First-principles data

| Formula | Space group | Case | Theory | Remark | Result |
|---|---|---|---|---|---|
| WRu | Pm3̄m | constrained to the TiRu lattice | AM05+SOC | - | net magnetic moment μ 0.1 Bohr magnetons per atom |
| BiCrI6 | C2 | - | PBEsol+DMFT | - | largest long-lived d-shell local moment in the paramagnetic state 3.340 Bohr magnetons; largest equal-time local magnetic moment of any d shell 3.519 Bohr magnetons |
| TaRu₇ | Fm3̄m | - | r²SCAN | - | ρ 13.09 g/cm³; average nearest-neighbor distance ⟨dNN⟩ 2.711 angstrom; length of lattice vector a 7.668 angstrom; average distance from the Ru site to its 12 nearest neighbors 2.711 angstrom |
| BaPdPO₆ | P312 | - | GGA-PBEsol | - | c44 37.54 GPa; νH 0.322; polycrystalline P-wave velocity 5.881 km/s; polycrystalline transverse sound velocity 3.014 km/s; elastic Debye temperature θD 423.6 K |
| PtTaS₂Se₂ | C2/m | - | LAK | doubtful: it includes the strain energy of another functional's geometry | formation energy -0.6 eV/atom |
| Ag₃AuIn₈ | I4/m | - | HSE | doubtful: it includes the strain energy of another functional's geometry | formation energy -0.1 eV/atom |
| Hg₂Be₃S₄Se | I4̄m2 | - | GGA-PBEsol | - | formation energy -0.6 eV/atom |
| ordered Hf₁.₅Ti₀.₅N | Amm2 | ε_biax = +1% in the (001) plane | HSEsol | - | calculated E_gap 0.0 eV |
| Au₅Zn₄Al | P4/mmm | constrained to the Pd₅Zn₄Al lattice | SCAN+rVV10 | - | density of states within about 0.2 eV of the Fermi energy 0.204 states/eV per atom |
| Mn₂Pd₄InSn | R3̄m | spin-polarized, FM | BEEF-vdW | - | density of states within about 0.4 eV of the Fermi energy 0.488 states/eV per atom; near-EF spin polarization -21.79 %; largest atomic spin magnetic moment 4.033 Bohr magnetons |
| double perovskite LiLa₂RuO₆ | - | - | TM | - | threshold energy for strong absorption (10 per micrometer) 2.004 eV; 589 nm reflectivity 31.42 %; RI at 589 nm 3.359; Im(ñ) at 589 nm 0.768; RI at 193 nm 2.290; Im(ñ) at 193 nm 1.337 |
| In4AlP2Sb3 | Imm2 | on the lattice of In4AlAs2Sb3 | r²SCAN | - | shear modulus (VRH average) 27.29 GPa; aggregate Young's modulus Y (VRH) 68.11 GPa; νH 0.248; polycrystalline P-wave velocity 4.090 km/s; polycrystalline transverse sound velocity 2.368 km/s |
| Zn5Se4Te | R3m | - | Stillinger-Weber (force field) | - | shear modulus (VRH average) 31.43 GPa; aggregate Young's modulus Y (VRH) 82.66 GPa; c11 137.8 GPa; c12 61.79 GPa; c13 44.95 GPa; c33 102.8 GPa |
| Hf2Ge | I4/mcm | +1.6% biaxial strain in the (110) plane, other dimensions held | r²SCAN | - | elastic strain energy 10.04 meV atom⁻¹; average in-plane normal stress (+ tensile, − compressive) 5.043 GPa |
| In₄AsPSb₂ | I4̄ | shear strain of +1.5% between the [001] and [110] directions | HSE | - | average nearest-neighbor distance ⟨dNN⟩ 2.647 angstrom; d_min(P–first shell) 2.575 angstrom; maximum first-shell P–neighbour separation r_max 2.588 angstrom |
| Bi₇PS₁₂ | Pm | - | SevenNet-0+D3(BJ) (machine-learned potential) | - | cell volume per atom 24 Å³/atom |
| AuRhS₂ | P2/c | - | GGA-PBEsol | without LO-TO splitting | maximum zone-center phonon frequency (no LO-TO splitting) 413 1/cm |
| V₄Mn | I4/m | - | GGA-PBEsol | - | cell volume per atom 12 Å³/atom |
| In2AgAu3Sn3 | P3m1 | +4.5% shear strain between [11-20] and [0001] | HSE | doubtful | density of states within about 0.2 eV of the Fermi energy 0.268 states/eV per atom |
| Cs2RuF6 | P-3m1 | - | HSEsol | - | largest atomic spin magnetic moment 1.648 Bohr magnetons |
| PdV₂S₂Se₄ | C2/m | - | vdW-DF3-opt1 | doubtful: it includes the strain energy of another functional's geometry | formation energy -0.7 eV/atom |
| Rb₂LiAgBr₂Cl₂ | Pmm2 | - | CAM-B3LYP | - | calculated lowest direct bandgap 7.383 eV; median of the energy distribution of optical transitions 13.39 eV |
| TaRuNiPt | Pmmm | - | SevenNet-0 (machine-learned potential) | - | lowest ω_opt(Γ) (< 0 if imaginary) 76.08 1/cm |
| Nb₃TiSi₂Sn₂ | P3m1 | - | HISS | - | cell volume per atom 19 Å³/atom |